At the PBEsol level, Sb substituting for Sn in SnSiTe3 [P-1] (1 in 6) shows a calculated E_LUMO − E_HOMO of 0.000 eV. According to DD-RSH-CAM, the neutral Sn_Cl defect in SnRbCl3 [R-3, #148] (30-atom host supercell) has a calculated E_LUMO − E_HOMO of 2.541 eV, a total spin moment per cell of 1 μ_B and a highest spin magnetic moment among all atomic sites of 0.321 μ_B. At the r²SCAN+rVV10 level, the neutral Cu_i defect in FeBiLa2O6 [R3, #146] (30-atom host supercell) shows a calculated E_LUMO − E_HOMO of 0.327 eV. At the PBE0 level, a neutral S-on-Se antisite (site 3 of 3) in Cd5ZnS3Se3 [P3m1] (36-atom cell) shows a calculated E_LUMO − E_HOMO of 2.384 eV.